DFT results

Task: estimate the HSE06 ΔSCF on r²SCAN+rVV10 geometries result for a surface Hf atom (bonded to 6 O, and to O of the adsorbate; 3.2 Å below the adsorbate-free surface's top heavy atom) beside intact adsorbed EtCOOH on am-HfO2 with a surface OH concentration of 6.7 per nm² (areal coverage of 0.84 per square nanometer) (remark: its lab check passed, but had no case like this; one small patch, and a learned potential made the glass; its calibration, in a metal, may not carry over; less sure for a transition metal in a compound).
Answer: core-level Hf 4f7/2 binding energy (from the vacuum level of the adsorbate-free surface, calibrated to one measured line) 20.90 eV